Within PET-OMat-S (machine-learned potential), La₆InPb₂ (space group P6̄2m) is found to have an E_form of -0.44 eV/atom. ordered Hg₀.₂Zn₀.₈S₀.₆Se₀.₄ (space group Imm2) was studied in MS-PBEl (remark: doubtful: it includes the strain energy of another functional's geometry), where its E_form equals -0.56 eV/atom.